First-principles data

formula & symmetry & system & method & remark & result & experiment \\
\hline
tetragonal BaRuZnGe$_{2}$ & I$\bar{4}$m2, #119 & - & revTPSS & - & volume 21.1 Å^3/atom & - \\
MgMnNi4Au2N2 & I4/mmm & - & PBEsol+SOC & not the ground state & net magnetization 0.35 μB/atom & - \\
monoclinic CaMg$_{3}$H$_{4}$N$_{4}$ & P2, #3 & - & PBEsol & - & formation energy per atom -0.67 eV per atom & - \\
magnesite (MgCO3) & R-3c & at 15 GPa & PBEsol & - & elastic stiffness coefficient c$_{33}$ 219.4 GPa; elastic stiffness coefficient c$_{44}$ 82.32 GPa; VRH Poisson's ratio 0.292; aggregate compressional wave velocity V$_{P}$ 9.429 km/s; isotropic aggregate V$_{S}$ 5.110 km/s; elastic Debye temperature θ$_{D}$ 836.9 K & MgCO3 (R-3c) at ambient pressure: Poisson's ratio 0.25, Debye temperature 746.8 K (single crystal, 298 K, from elastic constants, Hill average from single-crystal elastic constants, ultrasonic pulse); MgCO3 (calcite type, R-3c) at ambient pressure: transverse speed of sound 4.751 km/s (298 K, Hill average from measured single-crystal stiffnesses, ultrasonic pulse); MgCO3 (magnesite, R-3c) at ambient pressure: C33 156 GPa, C44 54.8 GPa, longitudinal speed of sound 8.2 km/s \\
K2SeSO5 & P1 & - & MACE-MPA-0 (machine-learned potential) & - & G$_{H}$ 5.57 GPa; modulus of elasticity (Hill average) 14.51 GPa; VRH Poisson's ratio 0.303; aggregate compressional wave velocity V$_{P}$ 2.893 km/s; isotropic aggregate V$_{S}$ 1.539 km/s; elastic Debye temperature θ$_{D}$ 185.2 K & - \\
CaZnPb2As4 & I-4 & - & r2SCAN & - & ρ 5.627 g/cm3; mean distance to the closest neighbouring atom 2.600 angstrom; lattice parameter a 6.223 angstrom; cell parameter along the c axis 12.49 angstrom; mean distance between the calcium site and the 4 closest atoms 2.843 angstrom & - \\
hexagonal KLuO$_{2}$ & P6$_{3}$/mmc, #194 & +6.75% shear strain between [1-100] and [11-20] & B3PW91 & - & computed lowest direct band-gap energy E$_{dir}$ 5.551 eV & - \\
orthorhombic Rb$_{2}$Ag$_{2}$HfS$_{4}$ & C222, #21 & - & PBEsol & - & volume 26.4 Å^3/atom & - \\
tetragonal CsRb$_{3}$Te$_{2}$ & P$\bar{4}$m2, #115 & - & LDA & - & hole conductivity effective mass (directional harmonic mean) 1.979 mₑ & - \\
Be2Cd2STe3 & Pmm2 & - & r2SCAN & without LO-TO splitting & highest optical phonon frequency at Γ 490 cm^-1 & - \\
monoclinic Ti$_{2}$S$_{3}$Se & Pm, #6 & - & LDA & - & DOS near E$_{F}$ (about ±0.2 eV) 0.225 states/eV per atom & - \\
rhombohedral Ba$_{3}$Zn$_{3}$AsP$_{2}$H$_{3}$ & R3, #146 & - & PBE0 & - & computed lowest direct band-gap energy E$_{dir}$ 2.997 eV & - \\
trigonal Sr$_{2}$CdI$_{6}$ & P$\bar{3}$1m, #162 & at 1.5 GPa & HSE06+D3 & - & volumetric strain -10.26 % & - \\
Sn2PtS6 & C2/m & - & OFR2 & doubtful: it includes the strain energy of another functional's geometry & formation energy per atom -0.50 eV per atom & - \\
tetragonal MoFe$_{4}$ & I4/m, #87 & - & PBEsol & - & net magnetization 1.63 μB/atom & - \\
tetragonal SrNiZnAl$_{2}$ & I4mm, #107 & - & HISS & without LO-TO splitting & highest optical phonon frequency at Γ 287 cm^-1 & - \\
thortveitite-type Sc$_{2}$Ge$_{2}$O$_{7}$ & - & - & MACE-MPA-0 (machine-learned potential) & - & formation energy per atom -2.71 eV per atom & - \\
orthorhombic MnNiIrPt & Pmmm, #47 & on the lattice of VNiIrPt & r²SCAN+rVV10 & - & DOS near E$_{F}$ (about ±0.2 eV) 0.876 states/eV per atom; ⟨v$_{F}$⟩ 3.413 10⁵ m/s; degree of spin polarisation around E$_{F}$ 37.32 %; largest single-site spin moment (m$_{max}$) 3.563 Bohr magnetons & - \\
rhombohedral Ba$_{4}$SrTe$_{5}$ & R$\bar{3}$m, #166 & +2.4% uniaxial strain along [0001] & PBEsol & without LO-TO splitting & highest optical phonon frequency at Γ 145 cm^-1 & - \\
stishovite (SiO$_{2}$) & - & -3% uniaxial strain along [100] & non-SCC DFTB (tight binding) & - & strain-induced change in total energy 6.619 meV/atom; σ (uniaxial, tension positive) -9.460 GPa & - \\
ScNbRuFe & F-43m & - & AM05 & - & formation energy per atom -0.31 eV per atom & - \\
CsBaSb & P4/nmm & - & PET-OMat-S+D3(BJ) (machine-learned potential) & - & elastic stiffness coefficient c$_{44}$ 3.95 GPa; VRH Poisson's ratio 0.305; aggregate compressional wave velocity V$_{P}$ 2.222 km/s; isotropic aggregate V$_{S}$ 1.177 km/s; elastic Debye temperature θ$_{D}$ 105.5 K & - \\
trigonal TaMoSiC$_{3}$ & P3m1, #156 & - & LAK & - & computed VBM–CBM gap 0.00 eV & - \\
Cs2Rb2I3Br & Cm & - & r2SCAN & - & volume 52.1 Å^3/atom & - \\